Computed values

[r2SCAN+rVV10] a 2-atom Sb cluster on hydroxylated monoclinic HfO2(-111), with 2.3 terminal OH and 2.3 bridging OH per nm², lowest flat-lying form: minimum Sb-Sb interatomic distance in the cluster = 2.65 Å, shortest adsorbate–O(surface) distance = 2.24 Å, net Bader charge of the cluster = 0.14 e, μ_spin(cluster), Hirshfeld = 0.0 Bohr magnetons, adhesion energy relative to the free cluster frozen in its supported geometry (positive = bound) = 1.32 eV